Simulation summary

Q: What does GGA-PBEsol give for a slab model of the (101) surface of W2Ca3N6 (roughly 8 angstroms thick, using the ordered phase's crystallographic axes, outermost nitrogen atoms replaced by phosphorus)?
A: The mean nearest-neighbour (NN) spacing is 2.038 Å, the thickness between the outermost atoms is 9.027 Å and the minimum distance d_min from a substitution site to any atom in the rest of the slab is 2.349 Å.

Task: estimate the r²SCAN result for a (110)-oriented surface of monoclinic Ti4HfC5 (C2/m) (8.8 Å thick film).
Answer: density of electronic states g(E) within roughly 0.2 eV on either side of the Fermi level 0.188 states/eV per atom

Q: What does HSE03 give for a (001)-oriented surface of orthorhombic RuV3 (Cmcm) (8.4 Å thick film)?
A: The workfunction is 4.69 eV.

Task: estimate the rev-vdW-DF2 result for rhombohedral V3Ta3Si2 (R32).
Answer: density of electronic states g(E) within roughly 0.4 eV on either side of the Fermi level 1.155 states/eV per atom

Task: estimate the r2SCAN+D3(BJ)-ATM result for the (110) surface of La2AsSb (P4/mmm) (9.4 Å film).
Answer: ionization potential (IP) 3.86 eV

Task: estimate the HSE result for a (100)-oriented surface of orthorhombic Cu2SiSeTe2 (Cmc21) (12.2 Å thick film).
Answer: surface energy γ 0.14 J/m2

Q: What does PBEsol+DMFT give for tetragonal Mn2ErSi2 (I4/mmm)?
A: The max. long-lived d moment (PM state) is 1.801 μ_B and the largest equal-time local magnetic moment of any d shell is 2.531 μ_B.

Task: estimate the r2SCAN+SOC result for NaCl-type indium(III) arsenide.
Answer: density of electronic states g(E) within roughly 0.4 eV on either side of the Fermi level 0.523 states/eV per atom

Task: estimate the GGA-PBEsol result for the (001) surface of Pb2CdS3 (Cmcm) (8.7 Å film).
Answer: calculated lowest direct band-gap energy E_dir 1.161 eV

Task: estimate the HSE result for orthorhombic ZnCa2O3 (Immm).
Answer: mean atomic volume 12.4 Å^3/atom

Q: What does HISS give for the (11-20) surface of KBr3 (R-3m) (10.6 Å film)?
A: The calculated lowest direct band-gap energy E_dir is 3.700 eV.

Q: What does r²SCAN give for a Zn atom occupying a Cu lattice site (ZnCu) in stannite copper cobalt tin selenide (1/8 substitution) (remark: doubtful)?
A: The total spin moment per cell is 0.000 μ_B and the maximum site-projected spin moment is 2.279 μ_B.